Simulation summary

According to LAK on r²SCAN geometries, an In atom (bonded to 5 O; to 6 O without the defect; 2.60 Å from the defect) at an O vacancy with one H 4.6 Å away (charge +1; as H on metal; the missing O was bonded to 1 In and 3 Zn; the metals nearest to the vacant site are Zn at 1.9 Å, Zn at 2.3 Å, In at 2.6 Å, Zn at 2.9 Å and Ga at 3.2 Å) in amorphous InGaZnO₄ generated with a cooling rate of 270 K/ps (remark: such values missed their lab check, which had only other elements; a learned potential made the glass; includes a lasting rearrangement of the glass) has a C_Q(¹¹⁵In) of 203 MHz.

At the r2SCAN level, an In atom (bonded to 6 O at 2.12 to 2.65 Å) in amorphous In-Ga oxide (In:Ga = 2:1) (defect-free, quenched sample 8) (remark: such values missed their lab check, which had only other elements; a learned potential made the glass) shows a C_Q(¹¹⁵In) of -250 MHz and an asymmetry parameter of the nuclear quadrupole interaction of 0.52.

According to HSE06 on r²SCAN geometries, an In atom (bonded to 4 O and 1 H; to 4 O without the defect; 1.87 Å from the defect) at an O vacancy holding one H (charge +1; as H on metal; the missing O was bonded to 1 In and 3 Zn; nearest metals Zn at 1.7 Å, In at 1.9 Å, Zn at 2.2 Å, Zn at 2.7 Å and In at 3.3 Å) in amorphous In-Zn oxide (In:Zn = 1:2) (remark: such values missed their lab check, which had only other elements; a learned potential made the glass) has a C_Q(¹¹⁵In) of -198 MHz.

According to HSE06 on r²SCAN geometries, an In atom (bonded to 6 O; 3.82 Å from the defect) at an O vacancy (charge +2; the missing O was bonded to 1 In and 2 Ga; nearest metals Ga at 1.8 Å, In at 2.4 Å, Ga at 2.7 Å, Ga at 3.2 Å and In at 3.6 Å) in amorphous mixed oxide of indium, gallium and zinc in the atomic proportions 1:1:2 (remark: such values missed their lab check, which had only other elements; a learned potential made the glass) has a C_Q(¹¹⁵In) of 120 MHz.

At the r2SCAN level, an In atom (bonded to 6 O; 3.93 Å from the defect) at interstitial H (charge -1; as a hydroxyl; nearest metals In at 2.7 Å, In at 2.8 Å, In at 2.9 Å, In at 3.2 Å and In at 3.7 Å) in In₂O₃ in the amorphous state (remark: such values missed their lab check, which had only other elements; a learned potential made the glass; metals trap two of the electrons, and in HSE06 such forms are almost never as stable as charge +1) shows a C_Q(¹¹⁵In) of 169 MHz and an asymmetry parameter of the nuclear quadrupole interaction of 0.67.

According to r2SCAN, an In atom (bonded to 6 O at 2.07 to 2.53 Å) in amorphous mixed oxide of indium, gallium and zinc in the atomic proportions 3:1:1 (defect-free, quenched sample 6) (remark: such values missed their lab check, which had only other elements; a learned potential made the glass) has a C_Q(¹¹⁵In) of -239 MHz and an asymmetry parameter of the nuclear quadrupole interaction of 0.78.

According to r2SCAN, an In atom (bonded to 5 O; 3.22 Å from the defect) at interstitial H (charge -1; as H on metal; nearest metals In at 1.9 Å, In at 2.0 Å, Zn at 2.7 Å, In at 3.2 Å and In at 3.4 Å) in amorphous In-Zn mixed oxide with a molar In-to-Zn ratio of 5:1 (remark: such values missed their lab check, which had only other elements; a learned potential made the glass; usually not the lowest form at this charge) has a C_Q(¹¹⁵In) of -301 MHz and an asymmetry parameter of the nuclear quadrupole interaction of 0.33.

According to HSE06 on r²SCAN geometries, an In atom (bonded to 6 O; to 5 O without the defect; 3.51 Å from the defect) at an O vacancy (charge +2; the missing O was bonded to 1 In and 3 Ga; nearest metals Ga at 1.8 Å, Ga at 2.3 Å, In at 2.8 Å, Ga at 3.2 Å and Ga at 3.5 Å) in amorphous In-Ga oxide (In:Ga = 1:2) (remark: such values missed their lab check, which had only other elements; a learned potential made the glass) has a C_Q(¹¹⁵In) of -374 MHz.

According to HSE06 on r²SCAN geometries, an In atom (bonded to 6 O; 3.39 Å from the defect) at an O vacancy holding one H (charge -1; as H on metal; the missing O was bonded to 4 Ga; nearest metals Ga at 1.4 Å, Ga at 1.8 Å, Ga at 2.3 Å, Ga at 2.5 Å and Ga at 3.3 Å) in amorphous In-Ga mixed oxide with a molar In-to-Ga ratio of 1:5 (remark: such values missed their lab check, which had only other elements; a learned potential made the glass; it may ionize in a larger cell; metals trap two of the electrons, and in HSE06 such forms are almost never as stable as charge +1) has a C_Q(¹¹⁵In) of -189 MHz.

According to HSE06 on r²SCAN geometries, an In atom (bonded to 5 O; 3.96 Å from the defect) at interstitial H (charge +1; as a hydroxyl; nearest metals Ga at 2.5 Å, Ga at 2.5 Å, Zn at 2.9 Å, In at 3.0 Å and In at 4.0 Å) in amorphous mixed oxide of indium, gallium and zinc in the atomic proportions 1:2:1 (remark: such values missed their lab check, which had only other elements; a learned potential made the glass; includes a lasting rearrangement of the glass; the sign means little, as η is near 1) has a C_Q(¹¹⁵In) of -156 MHz.

According to r2SCAN, an In atom (bonded to 6 O at 2.15 to 2.34 Å) in amorphous In-Ga mixed oxide with a molar In-to-Ga ratio of 1:1 (defect-free, quenched sample 6) (remark: such values missed their lab check, which had only other elements; a learned potential made the glass; the sign means little, as η is near 1) has a C_Q(¹¹⁵In) of 154 MHz and an asymmetry parameter of the nuclear quadrupole interaction of 0.99.

At the r2SCAN level, an In atom (bonded to 5 O; 2.69 Å from the defect) at interstitial H (charge +1; as a hydroxyl; nearest metals Zn at 2.6 Å, In at 2.7 Å, In at 3.0 Å, In at 3.0 Å and In at 3.0 Å) in amorphous mixed oxide of indium, gallium and zinc in the atomic proportions 2:1:1 (remark: such values missed their lab check, which had only other elements; a learned potential made the glass; includes a lasting rearrangement of the glass) shows a C_Q(¹¹⁵In) of 263 MHz and an asymmetry parameter of the nuclear quadrupole interaction of 0.79.